Simulation summary

crystal; symmetry; theory; remark; net moment [μB/atom]
Cr1 Cu1 S6 Ti2; P312; r²SCAN; -; 0.00
As1 Cs4 S3 Ta1; P1; HSE06+D3; -; 0.00
As1 Ba2 Pd1; P21/m; r²SCAN; -; 0.09
Ca1 Cu1 Na1 Si1; Pmmn; r²SCAN; -; 0.00
Au1 Rh4 Sb12; Im-3; r²SCAN; -; 0.00
As1 In1 O6 Si1; P-31c; HSE06; -; 0.00
ZnMoTeO6; P21212; r²SCAN; -; 0.00
Bi2 Ca1 Gd3 Na1 O13 Te2; C2/m; r²SCAN; the magnetic order is undecided; 0.32